Computed values

| Compound | Symmetry | System | Method | Result |
|---|---|---|---|---|
| Mg8Fe2O11 | C222 | - | DFT (r2SCAN) | rigidity modulus 98 GPa; E 245 GPa |
| orthorhombic TiGeNOF9 | P212121 | start: r²SCAN | G₀W₀@r²SCAN | smallest direct energy gap from single-shot GW with r²SCAN orbitals and eigenvalues 7.68 eV; lowest direct bandgap relative to the fundamental bandgap (one-shot GW from r2SCAN) 0.01 eV |
| triclinic hafnium tantalum carbide (Hf2TaC) | P-1 | - | DFT (r2SCAN) | density 13.60 g cm⁻³; energy above the lowest-energy combination of other phases 51 meV atom⁻¹; atomisation energy per atom 7.61 eV/atom; electronic density of states at the Fermi level N(E_F) 0.65 per eV per atom |
| monoclinic zirconium tungsten selenide (Zr2WSe7) | Pm | - | r²SCAN+rVV10 | E_f -1.05 eV/atom |